Calculated properties

* C5H4N2O3S2 (No. 2), at 1 GPa: optB88-vdW theoretical energy band gap 2.0 eV